Calculations on an N vacancy near the interface of Si3N4 on GaN(1-100) (0.5 Å into the GaN from interface 2, at a site bonded to 3 Ga + 1 Si) with HSE06 (remark: one site in one model; this method missed its lab check) yield a (0/-1) charge transition level above the VBM of amorphous Si₃N₄ of 1.43 eV and a (0/-1) charge transition level below the CBM of amorphous Si₃N₄ of 3.01 eV.
Calculations on an N vacancy near the interface of amorphous Al2O3 on amorphous Si3N4 (3.1 Å into the amorphous Si3N4 from interface 2, at a site bonded to 3 Si) with r2SCAN (remark: one site in one model; one charge is only metastable; the glass itself may hold the carrier; the carrier is trapped on other atoms nearby; the same calculation in HSE06 missed its lab check) yield a (+3/+2) charge transition level above the VBM of amorphous Si₃N₄ of -0.28 eV.